Simulation summary

Ca4AlBi (P4mm), Na substituting for Ca (5-fold site), 1 in 16
functional: LAK
remark: doubtful: it includes the strain energy of another functional's geometry
substitution energy: 0.40 eV

D019 Fe3Ga (P63/mmc), (0001) surface, 6.2 Å film
functional: DFT-PBEsol
mean distance to the nearest neighbour: 2.478 Å
distance between the film's outermost nuclei: 4.525 Å
shortest distance between two atoms: 2.457 Å

NbSnS4 (P2/m), sheet, 4 layers
functional: DFT-PBE
work function: 5.85 eV

HfSn2S5Se (Cm)
functional: PBE+D3(BJ)
mean spacing of the layers: 5.907 Å

ordered Hf0.5Zr0.5Se2 (No. 11), two-dimensional (2D) nanosheet, 2L
functional: DFT (LDA)
ionization potential: 5.64 eV

ordered Ge0.75Si0.25 (No. 187), neutral V_Ge (next to 1 Ge and 3 Si), supercell size: 32 atoms, chemical potential limit: Si-rich
functional: vdW-DF-cx
remark: doubtful: it includes the strain energy of another functional's geometry
formation energy: 2.84 eV

LuAlO3 (LuAP) (No. 161)
functional: HSE06@PBE
calculated band gap: 7.24 eV

CoPtSi2, (010)-oriented slab, around 12 Å in thickness, indices relative to the ordered structure's axes, outermost Pt exchanged for Ir
functional: DFT-r2SCAN
work function: 4.86 eV